Computed values

1. initially clean amorphous InGaZnO₄ after adsorption of 3.4 HF/nm², reaction HF(g) → HF(surface, split or whole), surface area of 1.16 nm² per cell: HSE06//r²SCAN+rVV10 (remark: not checked against measurements; a rebuilt layer, which a real surface needn't reach; one patch of a glass that a learned potential made) mean reaction energy (from zero up to this coverage) -1.69 eV, mean reaction energy (from 1.7 per nm² up to this coverage) -1.75 eV
2. intermediate in the aqueous cleavage of the Si-Si bond of SiH2(SiH3)-SiH3 (a cluster model of silicon) by HF, 6 further explicit waters, etchant at 1 mol/L, associative path; at this point: adduct: ωB97M-V/SMD//B3LYP-D4 Si-Si Wiberg bond order (bond to the leaving group) 0.82, intrinsic atomic orbital charge on the central Si 0.52 e, intrinsic atomic orbital charge on the leaving Si 0.20 e, Si-F Wiberg bond order (new bond) 0.28